First-principles data

| compound | space group | case | method | remark | result |
|---|---|---|---|---|---|
| Hf2Lu2Ba5O11F2 | I4/mmm, #139 | (001) surface | r2SCAN meta-GGA | - | ionization energy 3.36 eV |
| Er2GeI2 | R-3m | - | HSE06 hybrid DFT | 4f levels left out | computed band gap 0.50 eV |
| In2BiO3F3 | P2/c, #13 | - | r2SCAN meta-GGA | - | energy of formation -2.16 eV/atom |
| orthorhombic CrAg2O4 | - | (010) surface, NM calculation | r2SCAN meta-GGA | may be polar | surface energy 0.56 J/m2 |
| GaInTeSe | P-6m2, #187 | - | the study of doping limits (r2SCAN+rVV10, against HSE06's band edges) | - | p-type doping limit above the valence-band top -0.70 eV |
| ReSc2Si2 | Immm, #71 | - | r2SCAN meta-GGA | - | bulk modulus 143 GPa |
| AlAu3Hf4N2 | P-3m1, #164 | - | r2SCAN meta-GGA | - | net moment 0.00 μB/atom |
| GeSi11As | Cm | P on Si's site | the study of a defect (r2SCAN, against HSE06's band edges) | - | defect's formation energy in mid-gap, under the growth that favours it -0.69 eV |